First-principles data

formula, space group, case, theory, remark, result
Ag2Te3, #166, -, r²SCAN+D3(BJ), -, formation energy 0.01 eV/atom
Ag3In2, Fddd, -, SevenNet-l3i5 (machine-learned potential), -, volume 20.8 Å³/atom
GePt3SiTi, #187, -, PBEsol+SOC, -, theoretical band gap 0.00 eV
Co3Fe4Ni, #47, -, PBEsol, -, formation energy 0.01 eV/atom
Fe6InSb, #123, -, PET-OMat-S (machine-learned potential), -, bulk modulus 118 GPa
Al2CrMnPt4, #123, -, PBEsol, not the ground state, elastic constant C11 257.2 GPa; elastic constant C12 164.0 GPa; elastic constant C13 174.5 GPa; elastic constant C33 302.2 GPa; elastic constant C44 98.78 GPa; Poisson's ratio (Hill average) 0.327
MgZnZr, #129, -, r2SCAN, -, volume 19.5 Å³/atom
ordered CdPbSb1.5P0.5, #5, -, PET-MAD-S 1.6 (machine-learned potential), -, shear modulus (Hill average) 15.88 GPa; Young's modulus (Hill average) 42.22 GPa; Poisson's ratio (Hill average) 0.329; longitudinal speed of sound in a polycrystal 3.132 km/s; transverse speed of sound in a polycrystal 1.580 km/s; elastic Debye temperature 163.1 K
MoNi7, #187, -, HSE06, -, elastic constant C33 405.1 GPa; elastic constant C44 60.62 GPa; Poisson's ratio (Hill average) 0.342; longitudinal speed of sound in a polycrystal 5.971 km/s; transverse speed of sound in a polycrystal 2.929 km/s; elastic Debye temperature 440.8 K
CrPt6V, #123, -, HSE06, -, bulk modulus 219 GPa
CV2W, #63, +3% uniaxial strain along [100], LDA (VWN), -, density of states within about 0.2 eV of the Fermi level 0.499 states/eV per atom
Ca4Mn3Zn, Pmm2, at 1.5 GPa, r2SCAN, -, magnetic moment 1.45 μB/atom